Computed values

[hybrid DFT (HSE06)] NaAcTeSe [R3m]: theoretical electronic band gap = 2.62 eV
[DFT (r2SCAN)] FeNi2Te [Amm2]: formation enthalpy = -0.08 eV per atom
[r²SCAN+rVV10] C [No. 71], (0 0 1) slab: surface energy γ = 0.13 J/m2; vs observed: C (graphite, P63/mmc): mean surface energy 0.11 J/m² (powder)
[DFT (r2SCAN)] TiPdSi [No. 62]: theoretical electronic band gap = 0.00 eV